Calculated properties

According to DFT-PBEsol, cubic WNb (space group Fd$\bar{3}$m, No. 227) (under uniaxial strain of -2% in the [001] direction) has a volume of 16.3 Å³/atom.

According to HISS, monoclinic NiCuGe$_{3}$O$_{8}$ (space group Cm, No. 8) (-1.5% biaxial strain parallel to (100)) has a calculated band gap of 4.73 eV.